Calculated properties

Calculations on ZnCd$_{3}$S$_{4}$ (space group P$\bar{4}$3m) with MACE-MPA-0 (machine-learned potential) yield a VRH shear modulus G of 17.73 GPa, an aggregate Young's modulus Y (VRH) of 47.96 GPa, an elastic stiffness constant C$_{11}$ of 66.27 GPa, an elastic stiffness constant C$_{12}$ of 48.00 GPa, an elastic stiffness constant C$_{44}$ of 27.59 GPa and a polycrystalline Poisson's ratio ν (Hill average) of 0.352.